Al4SbN3 (Cm) by PBEsol → cell volume per atom 14.8 Å3/atom
Mn₂SSe (P4mm, #99) by r2SCAN → largest local spin magnetic moment μ_spin 3.836 μB